PET-OMAD-S+D3(BJ) (machine-learned potential) run on HfSnS4 (space group P-3m1), +0.5% biaxial strain in the (0001) plane finished: E(ε) − E(0) = 0.501 meV per atom, direction-averaged in-plane stress σip (positive for tension) = 0.776 GPa
Stillinger-Weber (force field) run on monoclinic ordered Cd0.6Zn0.4S0.2Te0.8 (space group Cm), -3.6% biaxial strain in the (010) plane finished: E(ε) − E(0) = 23.15 meV per atom, direction-averaged in-plane stress σip (positive for tension) = -3.623 GPa